Compound & Space group & Functional & Excess enthalpy over a mechanical mixture of R3̄m AgBiSe₂ and R3̄m AgBiS₂ [meV/atom] \\
\hline
AgBiSeS & P2/m & PET-OMat-S (machine-learned potential) & 7.926 \\